1. FeCo2 (space group P-3m1), Pt replacing Fe (PtFe), 11.1% Pt doping: GGA-PBEsol unit cell dimension a 2.493 Å, c-axis length 6.128 Å, ⟨d⟩ from the doped site to its 12 NNs 2.534 Å, ΔV_atom/V_atom 2.107 %
2. VPtSi, (110)-oriented film, ~8 Å thick, indexed on the ordered crystal's axes: GGA-PBEsol unit cell dimension a 4.072 Å, b 5.759 Å, mean NN distance 2.438 Å, vertical height h between the lowest and highest atoms 6.195 Å